At the PET-OMAD-S (machine-learned potential) level, CrW3 [Fm-3m, #225] shows a bulk modulus of 280 GPa.

At the revPBE level, AlB2 [P6/mmm, #191] shows a density of states within about 0.4 eV of the Fermi level of 0.122 states/eV per atom.